{"formula": "InGaZnO4 (amorphous, low density, 5.53 g/cm³)", "case": "In atom (bonded to 5 O; 2.70 Å from the defect) at interstitial H (charge -1; as a hydroxyl; nearest metals Ga at 2.4 Å, In at 2.6 Å, In at 2.7 Å, Ga at 2.7 Å and Ga at 2.9 Å)", "xc": "HSE06 on r2SCAN geometries", "remark": "such values missed their lab check, which had only other elements; a learned potential made the glass; metals trap two of the electrons, and in HSE06 such forms are almost never as stable as charge +1", "quadrupole coupling constant C_Q of ¹¹⁵In [MHz]": 208}